1. AgTa<sub>2</sub>F<sub>12</sub> (P-1): r2SCAN+rVV10 density ρ 5.55 g/cm^3, E<sub>compound</sub> − E<sub>competing</sub> phases -10 meV atom⁻¹, E<sub>coh</sub> per atom 5.07 eV/atom
2. YInSe<sub>2</sub> (R-3m): AFQMC on cohesion (against r2SCAN+rVV10) AFQMC correction to the cohesive energy -0.01 eV/atom